[r2SCAN+rVV10] polar orthorhombic (Pca21) ZrO2 with Gd on 6.25% of the cation sites and compensating vacancies on 1.56% of the O sites, (001) film at +3% biaxial strain, one quasi-random Zr30Gd2O63 cell: Q_Bader(Gd), mean = 2.22 e, Q_Bader(Zr), mean = 2.69 e, Q_Bader(O), mean = -1.35 e
[PBEsol with a finer k-mesh on r2SCAN+rVV10 geometries] short-circuited Mo(110)/Hf0.5Zr0.5O2(001)/Mo(110) capacitor with a polar Pca2_1 film, 8 cation planes thick, ordered alloy, bcc Mo strained to fit the film, abrupt single-domain model, polarization counted from cubic fluorite, with La in place of all the outermost cations and 1/2 O removed for each outermost cation at its top interface (remark: not checked against measurements): energy difference between polarization states (up minus down) = -0.44 J/m²
[rev-vdW-DF2//r2SCAN+rVV10] α-AlF3(01-12) at its fivefold site, reaction Al* + F* + H(Me2amd)(g) → Al(Me2amd)* + HF(g) (Me2amd = N,N'-dimethylacetamidinate) at a top Al atom (originally bonded to 5 F), 1.92 nm² cell (remark: not checked against measurements): reaction energy of the ligand's uptake = -0.85 eV
[r2SCAN] a-InGaZnO4 (cooling rate 270 K/ps), O atom (bonded to 1 In, 1 Ga and 1 Zn; 2.78 Å from the defect) at an O vacancy (charge +2; the missing O was bonded to 2 In and 2 Zn; nearest metals In at 2.4 Å, Zn at 2.4 Å, In at 2.4 Å, Zn at 2.5 Å and Zn at 3.2 Å) (remark: such values missed their lab check; a learned potential made the glass): oxygen-17 quadrupolar coupling C_Q = 5.26 MHz, electric-field-gradient (EFG) asymmetry η = 0.26
[ωB97M(2)//PBE0-D3(BJ)] gas-phase reaction HfCpCl3 → HfCl3 + Cp (remark: not checked against measurements): enthalpy of bond dissociation at 298 K = 450.9 kJ/mol
[dielectric-dependent range-separated hybrid r2SCAN] I adsorbed on free-standing single-layer 2H-WS2: ground-state charge for electron chemical potential at midgap = 0.00 e, maximum stable charge state = 1 e, q_min (stable charge states) = -1 e
[r2SCAN+rVV10] H-containing amorphous SiOCN (11 at.% H, simulated as Si40O40N18C10H14), one HCl molecule, at one cell's lowest site, centred 2.7 Å from the nearest atom of the undisturbed glass, closest contact H to O 1.74 Å, at rest (remark: the glass is a bond-switching model; for the intact gas, which may also react with the glass): harmonic vibrational frequency of the guest's highest mode with the glass atoms frozen = 2410 1/cm, 2nd highest guest harmonic frequency in the frozen-host approximation = 610 1/cm, 3rd highest harmonic vibrational wavenumber of the guest in the rigid glass = 530 1/cm, ω_harm of the guest (4th highest mode, fixed host) = 110 1/cm, ω_harm of the guest (5th highest mode, fixed host) = 60 1/cm, ω_harm of the guest (6th highest mode, fixed host) = 40 1/cm
[rev-vdW-DF2] the reaction RuO(chd)* → Ru(chd)* + O* on Ru(0001), chd: 1,3-cyclohexadiene (remark: the barrier may be far too high, as the path may not begin at the reactant's lowest pose): d(Ru–O) at the transition state for the bond being cleaved = 2.63 Å, TS imaginary mode frequency with a frozen slab (absolute value) = 44 1/cm, q_Bader(ads) at the TS = -0.59 e, E_ZPE(TS) − E_ZPE(IS) = 0.06 eV
[PBEsol] Bi4 supported on H-capped Si(111), with a single H atom per top-layer Si atom, lowest form found, unreacted with the surface (remark: the same calculation in r2SCAN+rVV10 missed its lab check; rests on an intact structure that is metastable against reacting with the surface): energy gain per atom on clustering of isolated adatoms (positive if clustering is favorable) = 2.29 eV, dissociation energy for loss of one atom as an isolated adatom = 3.83 eV
[r2SCAN] wurtzite GaN with Zn on 16.7% of the cation sites and Hf on 16.7% of the cation sites, (0001) film at 0% biaxial strain, one quasi-random Ga32Zn8Hf8N48 cell, single domain (remark: not checked against measurements): piezoelectric stress constant e33 = 1.47 C/m², piezoelectric stress constant e31 = -0.48 C/m², piezoelectric stress constant e15 = -0.25 C/m², effective thin-film piezoelectric coefficient e31,f = -1.08 C/m²
[r2SCAN+rVV10//rev-vdW-DF2] reaction AlCpCl* → Al(Cp)* + Cl* on Al/Ni-terminated NiAl(110) (remark: the same calculation in rev-vdW-DF2 missed its lab check): energy barrier for the surface reaction from the adsorbed initial state = 0.08 eV
[RPBE//rev-vdW-DF2] the reaction MoNBr* → MoBr* + N* on Mo/N-terminated β-Mo2N(001) (remark: this method puts whole depositions too far uphill): ΔE of reaction with adsorbates at infinite separation = 0.47 eV
[transition-state theory on ωB97M-V//r2SCAN+rVV10] amorphous SiO2 with 4.1 OH per 100 Å² of surface, reaction OctPO3H2 → C8H18O3P* + H* (by O-H scission, opening one of the surface's Si-O bonds; OctPO3H2 = octylphosphonic acid), 2.90 nm² cell, gas at 10 Pa (remark: r2SCAN+rVV10 missed its lab check on sticking probabilities; a lower path may exist; one patch of a glass that a learned potential made; the slab has a lower form): Arrhenius activation energy E_a with the adsorbed state as initial state, T = 250 °C = 0.59 eV, log10 of the forward rate constant from the adsorbed state (s⁻¹) at 250 °C = 6.3, log10(k_rev/s⁻¹) at 250 °C = 4.8, log10 of the site-normalised forward rate (s⁻¹) at 250 °C, reverse step neglected = 4.2
[transition-state theory on r2SCAN+rVV10] a-Si3N4 with an areal density of 4.3 per nm² for NH2 and 4.3 per nm² for NH, reaction N-H* + MoCp2H2 → N-MoH(C5H5)2* + H2 (MoCp2H2 = bis(cyclopentadienyl)dihydridomolybdenum), 1.16 nm² cell, gas at 10 Pa (remark: this method missed its lab check on sticking probabilities; its edge-sharing tetrahedra may be unusually reactive; one patch of a glass that a learned potential made; the slab has a lower form; with estimated vibrations): base-10 logarithm of the Arrhenius A factor for reaction from the adsorbed precursor state in s⁻¹ at 250 °C = 11.7, log10 of the forward rate constant from the adsorbed state (s⁻¹) at 250 °C = -12.9
[ωB97M-V/SMD//B3LYP-D4 with no outer waters and a literature proton hydration energy] aqueous half-reaction [CeO(H2O)6]²⁺ + e⁻ ⇌ [Ce(OH)2(H2O)5]⁺ (remark: this method missed its lab check; the method's mean absolute error on like measurements is 0.49 V): E°_red (vs. SHE) = 0.91 V
[r2SCAN with a full core hole] a-InGaZnO (In:Ga:Zn = 10:1:1), O atom (neighbours In at 2.01 Å (which has 6 O), In at 2.05 Å (6 O), In at 2.22 Å (5 O)), defect-free, quenched sample 4, 1 eV broadening, energy scale calibrated to ZnO's measured peak (remark: not checked against measurements; a learned potential made the glass): O K-edge XAS peak cross-section (1st of 4 peaks) = 1.04 Mb, peak absorption cross section at the oxygen K edge (2nd peak out of 4) = 0.63 Mb, absolute height of the 3rd of 4 oxygen K-edge absorption peaks = 0.53 Mb, σ_peak (O K-edge, peak 4 of 4) = 0.45 Mb
[harmonic transition-state theory on rev-vdW-DF2] the reaction Mo(CH2CHCH2)* → Mo* + CH2CHCH2* on Mo(321) (remark: this method missed its lab check on barriers; the barrier may be too low, as DFT didn't follow the whole path): log10 k_fwd (s⁻¹) at 200 °C = 6.7, log10 k_fwd (s⁻¹) at 300 °C = 7.8, log10 k_fwd (s⁻¹) at 400 °C = 8.6, 300 °C reverse rate constant per site at unit coverages, log10(k/s⁻¹) = 7.3
[harmonic transition-state theory on r2SCAN+rVV10//rev-vdW-DF2] reaction Al(hfac)(CH3)2* → Al(CH3)2* + hfac* on Al-terminated θ-CuAl2(001), hfac: hexafluoroacetylacetonate (remark: the same calculation in rev-vdW-DF2 missed its lab check on barriers): log10 k_fwd (s⁻¹) at 200 °C = 6.3, log10 k_fwd (s⁻¹) at 300 °C = 7.5, log10 k_fwd (s⁻¹) at 400 °C = 8.3, log10 γ at 300 °C, γ = reaction probability per gas-surface collision = 0.0
[harmonic transition-state theory on RPBE//rev-vdW-DF2] loss of one H atom from adsorbed CH4 to the Ir(111) surface, leaving CH3* and H*, at a CH3C precoverage of 5.8 per nm², 1.03 nm² cell: 300 °C reverse rate constant per site at unit coverages, log10(k/s⁻¹) = 7.6, log₁₀ of the reaction probability per gas-surface collision at 300 °C, without blocking by the layer = -14.1
[ωB97M(2)//PBE0-D3(BJ)] the gas-phase reaction [Zr(iPr)4]2 → 2 Zr(iPr)4 (remark: not checked against measurements; the dimer is a loose pair): dissociation enthalpy at 298 K = 30.4 kJ/mol
[RPBE on rescaled r2SCAN geometries] CoSi2 (Fm-3m), free-standing 3.01 nm thick (110) film, 16 atomic layers (remark: not checked against measurements): energy per atom relative to the bulk crystal at 0 K = 0.082 eV per atom, energy relative to bulk, normalised to the nominal surface area (T = 0 K) = 1.54 J/m²
[transition-state theory on HSE06-D3(BJ)//r2SCAN+rVV10] amorphous Al2O3 with 7.2 OH per 100 Å² of surface, MoOF4 adsorbed on a full inhibitor layer of (dimethylamino)trimethylsilane (bound by SiMe3(NMe2) + H* → SiC3H9* + C2H7N; 2.7 per nm²), 1.11 nm² cell (remark: not checked against measurements; one patch of a glass that a learned potential made; the slab has a lower form; with estimated vibrations): Arrhenius parameter E_a of molecular desorption at 400 °C = 0.66 eV, log10(k_des/s⁻¹) for molecular desorption at 250 °C = 10.6, log10(k_des/s⁻¹) for molecular desorption at 400 °C = 12.1, log10(k_des/s⁻¹) for molecular desorption at 550 °C = 13.0
[optB88-vdW//rev-vdW-DF2] CH3NH2 on Si-terminated Mo3Si(110) (remark: the same calculation in rev-vdW-DF2 missed its lab check on binding energies): Gibbs adsorption energy within the harmonic approximation at 200 °C and 10 Pa = 0.00 eV, Gibbs adsorption energy within the harmonic approximation at 300 °C and 10 Pa = 0.26 eV, Gibbs adsorption energy within the harmonic approximation at 400 °C and 10 Pa = 0.51 eV
[r2SCAN ΔSCF on r2SCAN+rVV10 geometries] bare m-HfO2(-111) surface, surface Hf atom (bonded to 7 O, and to Cl of the adsorbate; 1.5 Å below the adsorbate-free surface's top heavy atom) beside the adsorbed product of the step HfCl3* → HfCl2* + Cl* (earlier: HfCl4 dissociates at its bond to Cl), coverage 0.76 per nm² (remark: its lab check passed, but had no case like this; its calibration, in a metal, may not carry over; the product may have lower forms; less sure for a transition metal in a compound): BE(Hf 4f7/2) relative to E_vac of the surface prior to adsorption (single-line experimental calibration) = 21.60 eV